First-principles data

RPBE on r2SCAN+rVV10 geometries run on zero-bias junction of w-Al0.67Sc0.33N(0001) with Ti-terminated TiN(111) on both sides, 8 cation planes thick, ordered alloy with zigzag chains of the rarer cation, rock-salt TiN strained to fit the film, single domain, with 1/3 O added for each outermost cation at its top interface (remark: not checked against measurements; the electrode is strained by up to 5.6%; an interface reacted; sensitive to spin; carriers spilled into the film in r2SCAN+rVV10, so barriers and fields reflect a pinned band edge, not the interface; such voltages were far off in lab checks, mostly with the wrong sign) finished: built-in voltage (top electron barrier minus bottom, at zero displacement field) = -0.48 V
HSE06-D3(BJ)//r2SCAN+rVV10 run on 4H-SiC(0001) with a monolayer of OH bonded atop the surface Si atoms, one per Si, reaction O-H* + Si2Cl6 → O-Si(SiCl3)Cl2* + HCl (first ligand exchange; SiCl3 = trichlorosilyl), 0.98 nm² cell (remark: not checked against measurements; on the hexagonally stacked one of this polytype's two terraces) finished: adsorption energy before reaction (negative if bound) = -0.62 eV, reaction energy (from the separated reactants to the separated products) = -0.28 eV, reaction energy (from the separated reactants to the separated products, at the best site found) = -0.41 eV, reaction energy (from the separated reactants to the adsorbed products, before desorption) = -0.51 eV, desorption energy of the gaseous product = 0.23 eV
r2SCAN+rVV10 run on SiMe3Cl adsorbed on β-Si3N4(0001) with 6.0 Si-H and 6.0 NH per nm², coverage 0.67 per nm², intact finished: deformation energy of the surface = 0.01 eV, deformation energy of the adsorbate = 0.01 eV, interaction energy of the deformed adsorbate and surface = -0.50 eV, nonlocal dispersion term of the adsorption energy = -0.29 eV
DFT-HSE06 run on monoclinic ZrO2 (P21/c), Cl on O's site next to Hf on Zr's site, charge 0, spin 1/2, on the O site with 3 Zr at a mean 2.09 Å, about C1 symmetry, nucleus: Zr with 7 O at 2.06 to 2.30 Å, 3.3 Å from the atom with the most spin (remark: not checked against measurements) finished: quadrupole coupling eQVzz/h of ⁹¹Zr = -20.8 MHz, field-gradient asymmetry η = 0.32